Crystal	Symmetry	Case	Method	Remark	Result
the 180° domain wall on (010) in polar orthorhombic (Pca21) HfO2	-	with the tetragonal pattern kept and the polar layers shifted by half a cell, strained across the polar axis by 0% along a and +3% along b	PBEsol	not checked against measurements	γDW 320 mJ/m²; barrier for rigid one-step wall motion, O staying in its cation tetrahedron 47.6 mJ/m²; polarisation jump ΔP across the wall, oxygen not leaving its cation tetrahedron 100.6 μC/cm2
bare Ru(0001) slab	-	reaction benzotriazole → C6H4N3* + H* (by N-H scission), 1.01 nm² supercell, gas pressure 10 Pa	transition-state theory on rev-vdW-DF2//r2SCAN+rVV10	this method missed its lab check on sticking probabilities; with estimated vibrations	log10 of the surface reaction rate constant relative to the adsorbed state, k in s⁻¹, T = 250 °C 7.4
gaseous Ru(allyl)	-	name: (allyl)ruthenium	ωB97M-V//ωB97X-D3(BJ)	not checked against measurements; spin-contaminated; lacks the spin-orbit correction	EA_vert 0.27 eV
Li2CuSn2	I4_1/amd	cell and coordinates from the r²SCAN meta-GGA	PBEsol	-	vF (Fermi-surface average) 8.60 ×10⁵ m/s
a-In2O3	-	O vacancy (charge +1; the missing O was bonded to 4 In; nearest metals In at 1.9 Å, In at 2.2 Å, In at 2.2 Å, In at 2.7 Å and In at 4.0 Å)	HSE06 on r2SCAN geometries	not checked against measurements; a learned potential made the glass; it may ionize in a larger cell; this form is never the stable one in HSE06	root-mean-square width of the entire electron spin resonance spectrum arising from indium, gallium and hydrogen hyperfine interactions 386.5 mT; overall ESR hyperfine broadening from In, Ga and H nuclei (standard deviation σ, single dominant nucleus excluded) 28.9 mT; participation ratio P of the spin distribution (~180-atom cell, whole cell = 1) 0.037
N2O adsorbed on bare α-quartz SiO2(0001) with siloxane-bridge termination	-	adsorbed without dissociation, 0.70/nm²	ωB97M-V//r2SCAN+rVV10	not checked against measurements	ΔE_ads (negative means binding) -0.23 eV
amorphous InGaZnO4 with a surface OH density of 6.9 nm⁻²	-	reaction O-H* + AlMe2(OiPr) → O-AlMe(OiPr)* + CH4 (first ligand exchange), 1.16 nm² surface cell	r2SCAN+rVV10	not checked against measurements; one patch of a glass that a learned potential made	overall reaction energy ΔE (isolated reactants → isolated products) -3.81 eV; E(adsorbed products before desorption) − E(separated reactants) -3.98 eV; energy change on desorption of the product molecule (adsorbed → gas) 0.17 eV
H_i near the interfaces of the HfO2/SiO2/Si(001) stack	-	1.0 Å into the Si from interface 1, the upper (001) face of Si against SiO2, bonded to 2 Si at charge +1, bonded to 1 Si at charge -1, Fermi level at the VBM of Si, against H2 molecules	HISS	one site in one model; not checked against measurements	defect formation energy in charge state +1 0.35 eV
bond-breaking step SiF2* → SiF* + F* on oxygen-precovered molybdenum (110), 10.7 O nm⁻²	-	1.12 nm² surface supercell	harmonic transition-state theory on r2SCAN+rVV10//rev-vdW-DF2	the same calculation in rev-vdW-DF2 missed its lab check on clean surfaces' barriers; the layer rearranges into a higher form than its reference, and a lower one may exist; the layer has a lower arrangement that the search missed	decadic logarithm of the forward rate coefficient in s⁻¹ at 200 °C 4.0; decadic logarithm of the forward rate coefficient in s⁻¹ at 300 °C 5.5; decadic logarithm of the forward rate coefficient in s⁻¹ at 400 °C 6.5
Si self-diffusion along the Σ5 (210)[001] symmetric tilt grain boundary in diamond-cubic Si	-	charge state q = 0	PBEsol	not checked against measurements; a lower path may exist	Em^vac along [001] for Si 1.50 eV; Em^vac along [1-20] for Si 1.69 eV; Si SIA migration energy along [001] 0.66 eV; Si SIA migration energy along [1-20] 0.66 eV
Cu(111) (clean surface)	-	surface Cu atom (bonded to 9 Cu, and to N of the adsorbate; 0.1 Å above the adsorbate-free surface's top heavy atom) beside reacted N2O (split into N2 (on Cu) and O (on Cu)), at a coverage of 1.14/nm²	r2SCAN+rVV10	other products may be lower	minimum Cu–Cu bond length 2.50 angstrom; longest Cu–Cu bond length 2.59 angstrom; Cu(surface)-N(adsorbate) bond distance 2.00 angstrom
SiH3OC(CH3)(CHC(CH3)(O)) on the Co/Si-terminated CoSi(100) surface	-	-	optB88-vdW//rev-vdW-DF2	the same calculation in rev-vdW-DF2 missed its lab check on binding energies; a lower, chelated state may have been missed	Gibbs free energy change on adsorption (harmonic) at 200 °C and 10 Pa -1.31 eV; Gibbs free energy change on adsorption (harmonic) at 300 °C and 10 Pa -0.99 eV; Gibbs free energy change on adsorption (harmonic) at 400 °C and 10 Pa -0.67 eV